Computed values

DFT-PBEsol run on TlGeI3 [No. 160], +1.6% uniaxial strain along [0001], other dimensions held finished: theoretical band gap = 0.52 eV
DFT-PBE run on LuRhCo [No. 74], +3% biaxial strain in the (001) plane finished: theoretical band gap = 0.00 eV
DFT (LDA) run on V6GaSi [No. 200] finished: theoretical band gap = 0.00 eV
DFT (r2SCAN) run on InAu2N [No. 123] finished: theoretical band gap = 0.00 eV
hybrid DFT (HSE06) run on Al3PAs2 [No. 119] finished: theoretical band gap = 2.17 eV
revPBE run on KPb2PCl2 [No. 187], at 2 GPa finished: theoretical band gap = 0.16 eV
HSE06@PBE run on CsCNS [Pnma], +1.2% shear strain between [010] and [001] finished: theoretical band gap = 5.40 eV
HSEsol run on Sc2GaAlO6 [No. 146] finished: theoretical band gap = 6.28 eV
DFT-PBEsol run on Hf3ZrMo8 [No. 160], -0.8% biaxial strain in the (0001) plane finished: theoretical band gap = 0.00 eV
MS2 run on pyrochlore La2Ti2O7, +2% biaxial strain in the (001) plane finished: theoretical band gap = 3.05 eV [observed: unstrained La2Ti2O7 (monoclinic perovskite, P21): band gap 3.8 eV]
LAK run on CuBiNF [No. 160] finished: theoretical band gap = 0.17 eV
rSCAN run on CoB [Pnma], -1.2% uniaxial strain along [010] finished: theoretical band gap = 0.00 eV [observed: unstrained CoB (Pnma): band gap 0 eV (a metal, no gap)]
HSE06@PBE run on Al2PAs [No. 156], +3.6% shear strain between [1-100] and [0001] finished: theoretical band gap = 2.37 eV
HSE06@PBE run on YAlO3 [No. 74], -0.75% uniaxial strain along [001] finished: theoretical band gap = 6.36 eV
HSE06@PBE run on In3GaP3As [No. 46] finished: theoretical band gap = 0.92 eV
DFT (LDA) run on Nb5SiC6 [No. 157] finished: theoretical band gap = 0.00 eV
DFT (r2SCAN) run on PdCuAuSn [Pmm2] finished: theoretical band gap = 0.00 eV
HSE06@PBE run on ZnSiO3 [No. 72], +1.5% uniaxial strain along [100], other dimensions held finished: theoretical band gap = 5.40 eV
DFT (r2SCAN) run on PtCu [P4/mmm], at 9 GPa finished: theoretical band gap = 0.00 eV
PBE+D3(BJ) run on VSn2S3Se3 [No. 156], -3% biaxial strain in the (0001) plane finished: theoretical band gap = 0.00 eV
DFT-PBE run on MoC [No. 186] finished: theoretical band gap = 0.00 eV [observed: MoC (NaCl type, Fm-3m): band gap 0 eV (a metal, no gap)]
DFT-PBE run on ZrSeTe, free-standing 2D crystal finished: theoretical band gap = 0.40 eV
HSE06@PBE run on SrH2 [Fm-3m] finished: theoretical band gap = 1.74 eV
HSE06@PBE run on GaAlN2 [P3m1], +4.5% biaxial strain in the (0001) plane finished: theoretical band gap = 3.43 eV